Calculated properties

Formula, Space group, Functional, Remark, Energy of mixing from Cu2ZnSiTe4 and Cu2ZnSiSe4 in the P1 structure [meV/atom]
Cu4Zn2Si2TeSe7, P1, sX-LDA, doubtful: it includes the strain energy of another functional's geometry, 7.026